DFT results

Compound & Space group & System & Method & Remark & Result \\
\hline
Ga2Mg3Ba & C2/m & (100) surface, slab thickness = 7.7 Å & HSE06 & - & average DOS within approximately ±0.2 eV of the Fermi level 0.483 states/eV per atom \\
ZnNi4O5 & Immm & (001) surface, slab thickness = 21.9 Å & HSE06 & not the ground state & largest atomic spin magnetic moment 1.760 Bohr magnetons \\